First-principles data

a slab model of the orthorhombic Pca21 ZrO$_{2}$ (111) surface (free-standing, 5 cation layers) (c is the polar axis, O adatoms bound as peroxide, 1 per 46 Å² on each surface) was studied in r²SCAN+rVV10 (remark: not checked against measurements; it may have no barrier to the lower form; only metastable), where its cation interlayer relaxation Δd_3,4 vs. bulk (counted from the P+ surface) equals 0.6 % and its cation interlayer relaxation Δd_4,5 vs. bulk (counted from the P+ surface) equals 0.7 %.